DFT results

Formula  Symmetry  Case  Theory  Result
Ge3Si  R-3m  +1% biaxial strain in the (0001) plane  rev-vdW-DF2  cell volume per atom 23.4 Å3/atom
tetragonal Co$_6$TaTi  #123  uniaxial strain ∥ [100]: +1.5%  EAM (force field)  cell volume per atom 12.5 Å3/atom
PdPtSi2  P21/m  -0.5% uniaxial strain along [010]  PBEsol  total energy per atom referenced to zero strain 0.179 meV per atom; uniaxial normal stress (compression negative) -0.585 GPa
tetragonal WCuBa$_2$Se$_6$  #87  -  PBEsol  formation energy -0.84 eV per atom